compound; symmetry; case; theory; remark; result
Cu2YbSi2(100) surface; I4/mmm; 3.9 Å thick layer; PBEsol; -; work function φ 4.06 eV
Hg2AgBS4; Pmn2_1; In substitutional on Hg (In_{Hg}), 1 out of 8; LDA; doubtful: it includes the strain energy of another functional's geometry; ΔE_sub 0.38 eV
Mg5In6Al; Immm; (001) surface, 20.4 Å film; r2SCAN+rVV10; -; work function φ 3.99 eV
Sc2Te3(0001) surface; R-3c; 13.2 Å thick layer; LDA; -; VBM depth below vacuum 5.64 eV